PW91 run on SrAl2PbO6 (strontium aluminum lead oxide) (P4/mmm, tetragonal), pressurized to 12 GPa finished: density of states within about 0.2 eV of the Fermi level = 0.534 states/eV per atom
DFT-PBEsol run on Cr3Ge (chromium germanide) (Pm-3m, cubic), -1.5% (111) biaxial strain (remark: doubtful: the average over energy may be far from the value at the Fermi level itself, and can even change the other way) finished: density of states within about 0.2 eV of the Fermi level = 1.399 states/eV per atom
DFT-PBEsol run on Fe3Ni3AlSb (Amm2), +0.75% biaxial strain in the (001) plane finished: density of states within about 0.2 eV of the Fermi level = 0.815 states/eV per atom, spin polarisation near the Fermi level = -33.43 %, largest spin moment on one atom = 2.016 μB, energy relative to the unstrained cell = 1.349 meV/atom, mean in-plane stress, positive in tension = 2.351 GPa
DFT-PBE run on ordered Ta0.5Nb0.5P (P4/mmm, tetragonal) (remark: doubtful) finished: density of states within about 0.2 eV of the Fermi level = 0.707 states/eV per atom, mean Fermi velocity = 6.129 10⁵ m/s
DFT-PBEsol run on NbO2 (niobium oxide), 2D form, +1.6% uniaxial strain along the shortest lattice vector (remark: doubtful: the cells may differ in a second way, such as a distortion that only some of them made, so their differences needn't come from the stated change) finished: density of states within about 0.2 eV of the Fermi level = 0.659 states/eV per atom, energy relative to the unstrained cell = 1.087 meV/atom, uniaxial stress, positive in tension = 2.098 N/m
LAK run on Ni-Al compound Ni2Al5 (R-3m, rhombohedral), +1.6% (0001) biaxial strain finished: density of states within about 0.2 eV of the Fermi level = 0.339 states/eV per atom
DFT-r2SCAN run on beta-LiAl (Fd-3m) finished: density of states within about 0.2 eV of the Fermi level = 0.121 states/eV per atom, melting point = 988.8 K; vs measured: melting point 718 °C, or 991 K
WC run on Sr-Na-In compound SrNaIn2 (Fm-3m, cubic), [110] axis strained uniaxially by -2.4% finished: density of states within about 0.2 eV of the Fermi level = 0.516 states/eV per atom, mean Fermi velocity = 7.727 10⁵ m/s
DFT-PBEsol run on Ni-Fe compound NiFe9 (P-6m2, hexagonal) finished: density of states within about 0.2 eV of the Fermi level = 1.275 states/eV per atom, spin polarisation near the Fermi level = -1.16 %, largest spin moment on one atom = 0.964 μB; vs measured: Fe0.9Ni0.1 (alloy, Im-3m): ordered moment 2.41 μB (polycrystal, for Fe, 298 K, disordered, neutron scattering)
r2SCAN+rVV10 run on MoAlN2 (P4/mmm) (remark: doubtful) finished: density of states within about 0.2 eV of the Fermi level = 0.444 states/eV per atom, mean Fermi velocity = 5.979 10⁵ m/s
MS2 run on AuInH4 (gold indium hydride) (Cmmm, orthorhombic) finished: density of states within about 0.2 eV of the Fermi level = 0.070 states/eV per atom
DFT-PBE run on La2ScTiO6 (lanthanum scandium titanium oxide) (Fm-3m, cubic) finished: density of states within about 0.2 eV of the Fermi level = 0.346 states/eV per atom